First-principles data

| crystal | system | method | remark | normalised mid-film polar displacement δ/δ_bulk along the bulk displacement direction [%] | in-plane cation–anion polar displacement magnitude δ∥ at the film center [Å] | u_cation − u_anion at the slab center, projected on the normal pointing to the positive face [Å] |
|---|---|---|---|---|---|---|
| isolated GaN(0001) slab of 10 cation planes built from the P6_3mc wurtzite phase | 2×2 lateral cell, N³⁻-rich positive face and N³⁻-deficient negative face, 1 ions each per 35 Å² cell | r2SCAN+rVV10 | not checked against measurements | 98 | 0.000 | 0.630 |